HSE06//r2SCAN+rVV10 gives AlN(10-10), with one OH on each top Al and one H on each top N, after adsorbing 2.2 HF per nm² (0.93 nm² cell) (remark: a rebuilt layer, which a real surface needn't reach; the starting surface has a lower form) a vacuum level shift relative to the unmodified surface, referenced to the electrostatic potential deep in the slab of -0.86 eV.